crystal	system	functional	remark	result
(01-12) surface of α-AlF3 at its pentacoordinate site	ligand transfer F* + NbCl5 → Cl* + NbFCl4, which hands Cl to a top Al atom (originally bonded to 5 F), A = 1.92 nm² per surface cell	RPBE//r²SCAN+rVV10	r2SCAN+rVV10 missed its lab check on barriers; no saddle was found; the ligand ends on another atom	activation energy from the adsorbed state 0.39 eV
amorphous SiO2 with 4.1 F per nm²	etch step (*O)3SiF + COF2(g) → (*O)2SiF2 + *OCOF (COF2 breaking the Si-O back bond), at the Si that starts bonded to F at 1.56, O at 1.61, O at 1.62 and O at 1.64 Å, whose 1.64 Å bond breaks, 1.45 nm² cell	HSE06-D3(BJ)//r²SCAN+rVV10 with a ωB97M-V cluster correction	r2SCAN+rVV10 missed its lab check on barriers; one patch of a glass that a learned potential made; one site of one small amorphous model; the surface is metastable, as it has a lower form	activation energy from the adsorbed state 1.94 eV; ΔE_TS vs. isolated reactants 1.62 eV; reverse barrier 3.24 eV; overall energy barrier (largest rise from any state to a later one) 1.94 eV
Ta(110) + 7.3 F nm⁻² (terrace)	etch step *TaF3 + *F → TaF4(g) (the Ta is an adatom, and takes F from the terrace), A = 1.23 nm² per surface cell	r²SCAN+rVV10	not checked against measurements	activation barrier from the start of the path 0.40 eV; reverse activation barrier relative to the adsorbed products 0.44 eV
hydroxylated monoclinic HfO2 (001) slab, 7.6 bridging OH per nm²	etch step *Hf + *OH + HF(g) + NH3(g) → *Hf-F + H2O(g) + NH3(g) (HF turning OH into H2O, with NH3 as the proton's relay), A = 1.06 nm² per surface cell	ωB97M-V//r²SCAN+rVV10	not checked against measurements; a barrierless path may exist; a higher saddle may lie on the way; the saddle covers only a later part of the step	activation barrier from the start of the path 0.46 eV; ΔE_TS (relative to the separated reactants) -1.44 eV
H-covered InP(001)-2×2	reaction SiH4(g) + H* → SiH3* + H2(g) (exchange with a surface group; the molecule's H atom bonds to the surface group's H atom, and the rest of the molecule stays on the surface) at a surface P atom, one hydrogen bonded to each dimer, in-plane cell area 1.39 nm²	HSE06-D3(BJ)//r²SCAN+rVV10	not checked against measurements	activation energy from the adsorbed state 1.40 eV; energy of the transition state above the separated reactants 1.00 eV; E_a,rev (from adsorbed products) 1.26 eV; overall energy barrier including desorption (largest rise from any state to a later one) 1.40 eV
chlorine-covered germanium (001) 2×1 surface	reaction GeH4(g) + Cl* → GeH3* + HCl(g) (exchange with a surface group; the two bonds swap partners) at a surface Ge atom, lateral cell area of 2.56 nm²	HSE06-D3(BJ)//r²SCAN+rVV10	not checked against measurements	activation energy from the adsorbed state 1.38 eV; energy of the transition state above the separated reactants 1.20 eV; E_a,rev (from adsorbed products) 1.42 eV; overall energy barrier including desorption (largest rise from any state to a later one) 1.38 eV
slab of Si(100)-(2×1) with one NH2 and one H bonded to every dimer, NH2 lining one side of the row and H the other	etch step (*Si)2(*SiH)Si(NH2) + HBr(g) → (*Si)2SiBr(NH2) + *SiH2 (HBr breaking the Si-Si dimer bond), 1.18 nm² slab model	HSE06-D3(BJ)//r²SCAN+rVV10	r2SCAN+rVV10 missed its lab check on barriers; a higher saddle may lie on the way; a proton is already shared or passed in the adsorbed state	activation energy from the adsorbed state 1.55 eV
Si0.5Ge0.5(100)-(2×1), with one Cl on each dimer atom	etch step (*Si)SiCl3 + Cl(g) → *Si• + SiCl4(g) (Cl• breaking the last Si-Si back bond; once the site has reacted with 2 Cl2), at a site where one Si atom starts bonded to Cl at 2.05, Cl at 2.06, Cl at 2.06, Si at 2.46 Å, 1.22 nm² cell	HSE06-D3(BJ)//r²SCAN+rVV10 with a CCSD(T) cluster correction	this method missed its lab check on barriers; includes the strain of a crowded layer; one random arrangement of the alloy; semilocal DFT tends to lower or remove radicals' barriers	activation energy from the adsorbed state 0.72 eV
bare (110) surface of rutile GeO2	etch step F2(g) → F (on 1 Ge) + F (on 1 O) (F2 breaking its F-F bond), 1.07 nm² slab model	r²SCAN+rVV10	not checked against measurements; no saddle was found; sensitive to the slab's thickness; the barrier from the intact adsorbed state is unknown	ΔE‡ relative to the initial state of the path 0.00 eV
(0001)-oriented β-Si3N4 covered by NH2 and NH species at respective areal densities of 6.0 and 6.0 per nm²	etch step (*N)SnF3 + HF(g) + H2O(g) → *NH + H2O(g) + SnF4(g) (HF breaking the last Sn-N back bond, with H2O as the proton's relay; once the site has reacted with 2 HF; Sn in place of the reacting Si atom; the site also has a dative bond to *NH; the site also has a dative bond to *NH2), 1.50 nm² slab model	HSE06-D3(BJ)//r²SCAN+rVV10	r2SCAN+rVV10 missed its lab check on barriers; a higher saddle may lie on the way; a proton is already shared or passed in the adsorbed state; the saddle covers only part of the step	activation energy from the adsorbed state 1.60 eV
clean InN(0001) surface with indium adatoms in a (2×2) arrangement	reaction HCl(g) → Cl* + H* (dissociative adsorption; Cl goes to the In adatom and H to the In rest atom) at an adatom and the nearest rest atom (bare In and bare In), lateral cell area of 1.30 nm²	RPBE//r²SCAN+rVV10	r2SCAN+rVV10 missed its lab check on barriers; a barrierless path may exist; the path was followed in a higher electronic state; the surface has already gained unpaired spins	activation energy from the adsorbed state 0.17 eV
H-covered GaP(001)-2×2	reaction Ga(C2H5)3(g) + H* → Ga(C2H5)2* + C2H6(g) (exchange with a surface group; the molecule's C atom bonds to the surface group's H atom, and the rest of the molecule stays on the surface) at a surface P atom, one hydrogen bonded to each dimer, in-plane cell area 1.18 nm²	rev-vdW-DF2//r²SCAN+rVV10	not checked against measurements	activation energy from the adsorbed state 0.79 eV; energy of the transition state above the separated reactants -0.28 eV; E_a,rev (from adsorbed products) 1.12 eV
unpassivated clean GaSb(110) surface	reaction Ga(C2H5)3(g) → Ga(C2H5)2* + C2H5* (dissociative adsorption; Ga(C2H5)2 goes to the Sb atom and C2H5 to the Ga atom) at two bonded surface atoms (bare Ga and bare Sb), lateral cell area of 1.58 nm²	HSE06-D3(BJ)//r²SCAN+rVV10	r2SCAN+rVV10 missed its lab check on barriers	activation energy from the adsorbed state 0.34 eV; energy of the transition state above the separated reactants -1.06 eV; reverse barrier 0.71 eV; overall energy barrier (largest rise from any state to a later one) 0.34 eV
hydroxylated β-Ga2O3(010), with 5.8 terminal OH and 5.8 bridging OH per nm²	reaction O-H* + ZrCp(NMe2)3 → O-Zr(C5H5)(NMe2)2* + HNMe2 (first ligand exchange), 1.37 nm² cell	rev-vdW-DF2//r²SCAN+rVV10	r2SCAN+rVV10 missed its lab check on barriers; a barrierless path may exist; a lower path may exist	activation energy from the adsorbed state 0.26 eV; energy of the transition state above the separated reactants -0.83 eV; E_a,rev (from adsorbed products) 0.63 eV
clean GaAs(001)-c(4×4)α	reaction Sb(CH3)3(g) → Sb(CH3)2* + CH3* (dissociative adsorption; Sb(CH3)2 goes to the Ga atom and CH3 to the As atom) at the two atoms of one dimer (bare Ga and bare As), the dimer is the middle one of its block, 1.28 nm² cell	r²SCAN+rVV10	this method missed its lab check on barriers; a lower path may exist	activation energy from the adsorbed state 2.22 eV; energy of the transition state above the separated reactants 1.03 eV; reverse barrier 2.16 eV
bare Mo(110) facet	reaction Cu(acac)2 → Cu(acac)* + acac* (dissociative adsorption), lateral cell area of 1.12 nm²	RPBE//r²SCAN+rVV10	r2SCAN+rVV10 missed its lab check on barriers; a higher saddle may lie on the way; a lower path may exist; crowded by its periodic images; the saddle covers only a later part of the step; the saddle may be that of another motion	activation energy from the adsorbed state -0.14 eV; overall energy barrier (largest rise from any state to a later one) 0.00 eV